| compound | space group | case | theory | remark | result |
|---|---|---|---|---|---|
| Fe4Co3Ni | Pmmm, no. 47 | - | PBEsol+DMFT | - | largest lasting moment of a d shell in the paramagnet 2.310 μB; largest instantaneous moment of a d shell 2.616 μB |
| Sr3Lu2O5Te | P4/mmm, no. 123 | - | r2SCAN | - | hole mass (harmonic mean over directions) 0.712 m_e; shear modulus (Hill average) 37.80 GPa; Young's modulus (Hill average) 98.06 GPa; elastic constant C11 161.2 GPa; elastic constant C12 96.21 GPa |
| Ba3SrNi4O8 | Imm2, no. 44 | under uniaxial strain of -0.5% in the [001] direction | PBEsol | doubtful | hole mass (harmonic mean over directions) 1.167 m_e |
| Mg6TiO8 | Fm-3m | -1% uniaxial strain along [001] | HSE06 | doubtful | mean electron effective mass 2.82 electron masses |